Boltzmann equation in the hybrid HSE06 gives mcbirneyite (Cu₃V₂O₈) (remark: without scattering by spins) a κph anisotropy ratio (max/min, 300 K, HSE06-BTE) of 5.06, a smallest eigenvalue of κ_lat (HSE06, phonon BTE, T = 300 K) of 2.34 W/m·K and an orientation-averaged phonon thermal conductivity at 300 K calculated with the HSE06 hybrid functional of 7.07 W/m·K.